{"formula": "aluminum nitride", "case": "Zn(Al)–Ca(Al), charge +1, spin 3/2, about Cs symmetry, nucleus: Al with 4 N at 1.85 to 1.95 Å, 1.95 Å from the atom with the most spin, mean of 2 alike", "xc": "PBEsol on HSE06 geometries", "remark": "a state with opposed spins is lower; the ground state is unsure; the isotropic part lacks core polarization", "isotropic ²⁷Al HFCC [MHz]": -5.68, "b(²⁷Al) = (A∥ − A_iso)/2 [MHz]": 0.16}
{"formula": "α-aluminium oxide", "sg": "R-3c", "case": "O(i)–Cl(O), charge 0, spin 1/2, about C1 symmetry, nucleus: Al with 4 O at 1.77 to 1.85 Å and 1 Cl at 2.28 Å, 2.93 Å from the atom with the most spin", "xc": "PBEsol on HSE06 geometries", "remark": "this charge is never the stable one; the isotropic part lacks core polarization", "isotropic ²⁷Al HFCC [MHz]": -14.4, "b(²⁷Al) = (A∥ − A_iso)/2 [MHz]": 0.93}